{"formula": "amorphous In-Ga oxide (In:Ga = 2:1)", "case": "O atom (bonded to 2 In and 1 Ga; 3.58 Å from the defect) at an O vacancy (charge +2; the missing O was bonded to 3 In; nearest metals In at 2.3 Å, In at 2.6 Å, Ga at 2.9 Å, In at 3.3 Å and Ga at 3.4 Å)", "xc": "r2SCAN", "remark": "not checked against measurements; a learned potential made the glass; without the cell's charged background, about 0.2 eV higher per unit of positive charge; with the core hole its sign may differ", "initial-state O 1s core-level shift (CLS) from the mean O binding energy in the defect-free film [eV]": -0.43, "O 1s binding energy shift in the initial-state approximation, relative to the same atom without the defect [eV]": 0.04}